DFT results

## HfTa7C5 (space group R3m)
DFT (PBE) results
remark: doubtful: it includes the strain energy of another functional's geometry
mixing enthalpy with respect to R-3m Hf8C5 and R-3m Ta8C5: -9.373 meV atom⁻¹

## Hf7TaC5 (space group Cm)
DFT (r2SCAN) results
remark: doubtful: it includes the strain energy of another functional's geometry
mixing enthalpy with respect to R-3m Hf8C5 and R-3m Ta8C5: -9.424 meV atom⁻¹